1. Sc$_6$MgAl$_3$ (#11): r²SCAN electric field gradient V$_{zz}$ at Mg 0.51 ×10²¹ V/m², asymmetry parameter of the electric field gradient at Mg 0.39, Mg NQCC (absolute value) 2.47 MHz, Mg NQR frequency ν$_{NQR}$ (highest line) 0.720 MHz
2. C$_7$H$_4$Cl$_4$FGaO (#11): r2SCAN+rVV10 electric field gradient V$_{zz}$ at Ga 8.44 ×10²¹ V/m², asymmetry parameter of the electric field gradient at Ga 0.10, Ga NQCC (absolute value) 34.9 MHz, Ga NQR frequency ν$_{NQR}$ (highest line) 17.5 MHz, electric field gradient V$_{zz}$ at O -11.5 ×10²¹ V/m², asymmetry parameter of the electric field gradient at O 0.80